Pb6O (space group P-31c) by DFT (PBE) → cell volume per atom 29.0 Å3/atom
TaNb7P8 (space group Fmm2) by MACE-MPA-0 (machine-learned potential) → cell volume per atom 15.5 Å3/atom
ZrSi7C8 (space group P3m1) by PET-OMat-S (machine-learned potential) → cell volume per atom 11.2 Å3/atom
PbSi4Ge5 (space group I-4m2), +2% biaxial strain in the (001) plane by PET-OMAD-S (machine-learned potential) → cell volume per atom 23.4 Å3/atom